PBEsol gives a neutral tin vacancy (V<sub>Sn</sub>) in tetragonal HfSnO<sub>4</sub> (I-4m2) (30-atom cell) a total magnetic moment per cell of 4 μ_B and a maximum atom-resolved spin moment of 0.547 μ_B.
PBEsol gives a neutral strontium vacancy (V<sub>Sr</sub>) (site 1 of 2) in trigonal Sr<sub>3</sub>Ti<sub>2</sub>SnO<sub>9</sub> (P-3m1) (30-atom cell) (remark: doubtful: the moment doesn't fit the electron count, so bands are partly filled on this k-mesh) a total magnetic moment per cell of 1.007 μ_B and a maximum atom-resolved spin moment of 0.210 μ_B.
LDA predicts that a tungsten atom occupying a niobium lattice site (W<sub>Nb</sub>) (site 2 of 2) in orthorhombic TaNb<sub>2</sub>N<sub>3</sub> (Imm2) (1 in 8) has a density of states within about 0.4 eV of the Fermi energy of 0.108 states/eV per atom.
HSE06 predicts that the (110) surface of Mg2La3In (P4/mmm) (5.5 Å film) (remark: doubtful: it includes the strain energy of another functional's geometry) has a surface energy per unit area of 0.83 J/m^2.
HSE06 gives a neutral nitrogen interstitial defect (N<sub>i</sub>) in rhombohedral Ta<sub>2</sub>PtAl<sub>3</sub> (R-3m) (24-atom cell) a density of states within about 0.4 eV of the Fermi energy of 0.271 states/eV per atom.
r2SCAN+SOC gives W substituting for V in VIr3 (Pm-3m) (1 in 8) a density of states within about 0.4 eV of the Fermi energy of 0.616 states/eV per atom.
r2SCAN+D3(BJ)-ATM gives the (1 1 0) face of tetragonal RhSn<sub>4</sub> (I4<sub>1</sub>/acd) (8.9 Å film) a workfunction of 4.33 eV.
PBEsol gives tetragonal U<sub>2</sub>Co<sub>2</sub>Al (P4/mbm) a lattice constant a of 6.999 Å, a c-axis lattice parameter of 3.338 Å, a mass per unit volume of 12.61 g/cm³, a nearest-neighbor distance averaged over all atoms of 2.562 Å and a minimum distance between any two atoms of 2.524 Å. When U2Co2Al (P4/mbm) is measured, a = 7.091, c = 3.461 Å (U3Si2 type) and the density is 11.85 g/cm³ (U3Si2 type, X-ray density).
AM05 gives monoclinic TaNbAs<sub>2</sub>Se<sub>2</sub> (C2/c) a density of states within about 0.4 eV of the Fermi energy of 0.601 states/eV per atom.
HISS gives the (11-20) surface of BaBePH (P3m1) (6.0 Å film) an ionisation energy of 4.20 eV.
HSE06 gives a gold atom occupying a silver lattice site (Au<sub>Ag</sub>) (site 2 of 2) in orthorhombic Ag<sub>3</sub>PSe<sub>4</sub> (Pmn2<sub>1</sub>) (1 in 12) (remark: doubtful: this method may have relaxed the cell to another structure than the given one) a calculated largest E<sub>g</sub> near the Fermi energy of 1.549 eV and a calculated energy gap between occupied and unoccupied states of 1.549 eV.
PBEsol predicts that a neutral tin vacancy (V<sub>Sn</sub>) in cubic PdSnS (P2<sub>1</sub>3) (24-atom cell, from the pure elements) has a defect formation energy of 3.02 eV.
r2SCAN+SOC gives a cadmium atom occupying a silicon lattice site (Cd<sub>Si</sub>) in cubic nickel disilicide (Fm-3m) (1 in 32) (remark: doubtful) a substitutional energy of 0.66 eV.
PBEsol predicts that a (110)-oriented film of Y<sub>2</sub>NiIn (about 7 Å thick (on the ordered crystal's own axes), with Ga for the outermost In) has a nearest-neighbor distance averaged over all atoms of 2.892 Å, a separation of the outermost nuclei along the surface normal of 4.810 Å and a first-neighbor distance from a substitutional site to the film's host atoms of 3.083 Å.
HSE06+D3 gives an atomically thin sheet of monoclinic Hf<sub>2</sub>ZrTiSe<sub>8</sub> (C2/m) (2 layers) a nearest-neighbor distance averaged over all atoms of 2.608 Å, a separation of the outermost nuclei along the surface normal of 9.495 Å and a mean interlayer distance of 6.332 Å.
r2SCAN+rVV10 gives the (1 0 0) face of tetragonal LaRhNiSnSb (P4/nmm) (4.4 Å film) a workfunction of 4.00 eV.